hemimorphite (Zn4Si2O7(OH)2·H2O) was studied in r2SCAN+rVV10, where its ρ_calc equals 3.52 g/cc, its signed distance to the hull of all other phases (positive above) equals 17 meV per atom and its cohesive energy (E_coh) equals 4.62 eV atom⁻¹. In the lab, it shows a density of 3.482 g/cm³ (hemimorphite, 298 K, X-ray diffraction). Within r2SCAN+U, CaMo2O4 in I41/amd is found to have a ρ_calc of 5.51 g/cc. BaNbS3 in P63/mmc was studied in GGA-PBEsol, where its ρ_calc equals 4.85 g/cc, its signed distance to the hull of all other phases (positive above) equals 34 meV per atom and its total density of states (TDOS) at E_F equals 0.32 per eV per atom. Within r²SCAN, Mg2Pt2Ga in P-3m1 is found to have a ρ_calc of 9.59 g/cc, a signed distance to the hull of all other phases (positive above) of 95 meV per atom, a cohesive energy (E_coh) of 4.27 eV atom⁻¹ and a total density of states (TDOS) at E_F of 0.41 per eV per atom. chalcopyrite BeGeP2 (treated as non-magnetic) was studied in r²SCAN, where its ρ_calc equals 3.41 g/cc and its cohesive energy (E_coh) equals 3.95 eV atom⁻¹. Within r²SCAN, ScPtAl2 in Cmcm is found to have a ρ_calc of 7.06 g/cc, a signed distance to the hull of all other phases (positive above) of -22 meV per atom, a cohesive energy (E_coh) of 5.27 eV atom⁻¹ and a total density of states (TDOS) at E_F of 0.37 per eV per atom. Ti7MoN8 in Fm-3m was studied in r2SCAN+rVV10, where its ρ_calc equals 5.94 g/cc, its signed distance to the hull of all other phases (positive above) equals 28 meV per atom, its cohesive energy (E_coh) equals 6.74 eV atom⁻¹ and its total density of states (TDOS) at E_F equals 0.40 per eV per atom. BiMg2O2(AsO4) in Cmcm was studied in r2SCAN+rVV10, where its ρ_calc equals 5.51 g/cc, its signed distance to the hull of all other phases (positive above) equals 18 meV per atom and its cohesive energy (E_coh) equals 4.76 eV atom⁻¹. MgTeO3 in Pnma was studied in r2SCAN+U, where its ρ_calc equals 5.47 g/cc and its signed distance to the hull of all other phases (positive above) equals 62 meV per atom. KRhCd3 in Imma was studied in r²SCAN, where its ρ_calc equals 5.74 g/cc, its signed distance to the hull of all other phases (positive above) equals 27 meV per atom, its cohesive energy (E_coh) equals 2.03 eV atom⁻¹ and its total density of states (TDOS) at E_F equals 0.29 per eV per atom. Er3NiAl3Ge2 in P-62m was studied in r²SCAN, where its ρ_calc equals 7.78 g/cc, its signed distance to the hull of all other phases (positive above) equals -36 meV per atom and its total density of states (TDOS) at E_F equals 0.42 per eV per atom. alpha-K2Hg3Ge2S8 was studied in r²SCAN, where its ρ_calc equals 4.52 g/cc, its signed distance to the hull of all other phases (positive above) equals -19 meV per atom and its cohesive energy (E_coh) equals 2.96 eV atom⁻¹. When it is measured, the density is 4.674 g/cm³ (α, orthorhombic, X-ray density). Within r2SCAN0, Ba24Sr11CaO36 in Pmm2 is found to have a ρ_calc of 5.75 g/cc and a signed distance to the hull of all other phases (positive above) of 29 meV per atom. Within r2SCAN+rVV10, HfZr2Se6 in P-3m1 is found to have a ρ_calc of 6.04 g/cc, a signed distance to the hull of all other phases (positive above) of 1 meV per atom and a cohesive energy (E_coh) of 5.43 eV atom⁻¹. Within r²SCAN, BaPdP2O7 in Pnma is found to have a ρ_calc of 4.32 g/cc, a signed distance to the hull of all other phases (positive above) of -23 meV per atom and a cohesive energy (E_coh) of 5.35 eV atom⁻¹. Within r²SCAN, Er2CO in R-3m is found to have a ρ_calc of 10.29 g/cc and a signed distance to the hull of all other phases (positive above) of 7 meV per atom.